Simulation summary

## SnPtTe4 (P2/m), -2% isotropic strain within the (010) plane
rev-vdW-DF2 results
remark: doubtful
near-Fermi-level density of states (DOS, window half-width ≈ 0.2 eV): 0.412 states/eV per atom

## Co2CS (Pmn21), -1.5% (010) biaxial strain, out-of-plane dimension fixed
PBE results
calculated energy gap: 0.0 eV

## NiAl3 (R-3m), +1.5% isotropic strain within the (0001) plane
LDA results
remark: doubtful
average electron speed at the Fermi level: 6.249 10⁵ m/s
strain energy Es: 3.429 meV per atom

## TaVO5 (Pnma), -1.2% isotropic strain within the (001) plane
PBEsol results
strain energy Es: 2.636 meV per atom
average in-plane stress (σxx + σyy)/2 (tensile > 0): -1.969 GPa

## NbWAl6 (P4/mmm), at 12 GPa
rev-vdW-DF2 results
near-Fermi-level density of states (DOS, window half-width ≈ 0.2 eV): 0.407 states/eV per atom

## GaB3P4 (P-43m), chemically ordered, P-43m
GFN1-xTB (tight binding) results
mean atomic volume: 15 Å³/atom

## In4AlGa3P6As2 (Pm), -2.4% isotropic strain within the (001) plane
PBE results
calculated Eg^dir: 0.157 eV

## Sn2GeSiO8 (Cmmm)
LAK results
remark: doubtful: it includes the strain energy of another functional's geometry
formation energy: -2.1 eV per atom

## cubic perovskite KMgF3 (Pm-3m), -1% isotropic strain within the (110) plane
PBE results
strain energy Es: 1.556 meV per atom
average in-plane stress (σxx + σyy)/2 (tensile > 0): -1.480 GPa

## Ba3B2As4 (P212121), at 6 GPa
r²SCAN results
average electron effective mass: 0.50 m0

## Sc2Ge2Se5 (P-3m1)
GLLB-SC results
hole conductivity effective mass (directional harmonic mean): 0.449 m0

## HgCdSe2 (P3m1)
PBE results
remark: without LO-TO splitting
highest-frequency Γ mode without LO–TO splitting: 170 cm⁻¹